DFT results

When CaSi2CN2 in Cm, #8 is calculated with DFT-r2SCAN, the G is 110 GPa and the Young's modulus is 277 GPa. We ran r2SCAN+rVV10 on BaLaAuTe3 in Cmcm, #63 and found that its G is 16 GPa and its Young's modulus is 41 GPa. When W3ReB2 in Fmm2, #42 (no spin) is calculated with DFT-r2SCAN, the G is 171 GPa and the Young's modulus is 444 GPa. We ran r2SCAN+rVV10 on Li2CrO2 in Immm, #71 and found that its G is 61 GPa and its Young's modulus is 152 GPa. When MoRu2Be20 in Fd-3m is calculated with DFT-r2SCAN, the G is 110 GPa and the Young's modulus is 263 GPa. We ran DFT-r2SCAN on OsPS in P21/c, #14 and found that its G is 145.5 GPa and its Young's modulus is 353 GPa. When Hg2SnSe4 in I-4, #82 is calculated with r2SCAN+rVV10, the G is 16 GPa and the Young's modulus is 41 GPa. When HfGeTe in P4/nmm is calculated with DFT-r2SCAN, the G is 33 GPa and the Young's modulus is 78 GPa. When aluminum orthoborate in C2/c, #15 is calculated with DFT-r2SCAN, the G is 190.6 GPa and the Young's modulus is 461 GPa. When hexagonal Laves phase FeBe2 (no spin) is calculated with DFT-r2SCAN, the G is 167 GPa and the Young's modulus is 390 GPa. When Y3Pd2Zn2Si4 in C2/m is calculated with DFT-r2SCAN, the G is 75 GPa and the Young's modulus is 184 GPa. When Ru5IrSi4 in P4/mmm, #123 (no spin) is calculated with DFT-PBE, the G is 125 GPa and the Young's modulus is 326 GPa. We ran r2SCAN+rVV10 on Pb3O4 in Pbam and found that its G is 28 GPa and its Young's modulus is 72 GPa. We ran DFT-r2SCAN on Lu3Ni2 in C2/m, #12 and found that its G is 30 GPa and its Young's modulus is 78 GPa. When KFe2S3 in Cmcm, #63 is calculated with DFT-r2SCAN, the G is 11 GPa and the Young's modulus is 29 GPa. We ran DFT-r2SCAN on ScHfGe4 in Amm2 and found that its G is 72 GPa and its Young's modulus is 175 GPa. When Al6C3N2 in R-3m is calculated with DFT-PBE, the G is 105 GPa and the Young's modulus is 260 GPa. We ran DFT-r2SCAN on NbPdP in Pnma, #62 and found that its G is 60 GPa and its Young's modulus is 162 GPa. When ZnSi2O2N2 in R-3m is calculated with r2SCAN+rVV10, the G is 81 GPa and the Young's modulus is 197 GPa. We ran DFT-r2SCAN on V2BC in Cmcm, #63 and found that its G is 193.7 GPa and its Young's modulus is 473 GPa. When lithium carbonate in Cc, #9 is calculated with DFT-r2SCAN, the G is 14 GPa and the Young's modulus is 37 GPa. When NaMg2Zn2Sb3 in R-3m, #166 is calculated with r2SCAN+rVV10, the G is 23 GPa and the Young's modulus is 56 GPa. When NaBiPd2F8 in I422, #97 is calculated with r2SCAN+rVV10, the G is 29 GPa and the Young's modulus is 77 GPa. We ran DFT-PBE on ZrVSi in I4/mmm, #139 and found that its G is 68 GPa and its Young's modulus is 179 GPa. We ran DFT-PBE on CrSiB in Cmcm, #63 and found that its G is 154 GPa and its Young's modulus is 380 GPa. When GdScS3 in Pnma, #62 is calculated with DFT-r2SCAN, the G is 39 GPa and the Young's modulus is 100 GPa. We ran r2SCAN+rVV10 on Cs3HgCd2P3 in Pmmn, #59 and found that its G is 17 GPa and its Young's modulus is 42 GPa. When Hf2VMo3 in R-3m, #166 is calculated with DFT-PBE, the G is 65.8 GPa and the Young's modulus is 177 GPa. We ran r2SCAN+rVV10 on CsSbClF3 in I-42m, #121 and found that its G is 9 GPa and its Young's modulus is 24 GPa. When Nb3W3Re2C2 in P4mm, #99 (no spin) is calculated with DFT-r2SCAN, the G is 167 GPa and the Young's modulus is 422 GPa. We ran DFT-r2SCAN on KIrGe4 in I4/mcm, #140 and found that its G is 28 GPa and its Young's modulus is 69 GPa. When Hf2CuSb3 in P-4m2, #115 is calculated with DFT-r2SCAN, the G is 50 GPa and the Young's modulus is 129 GPa.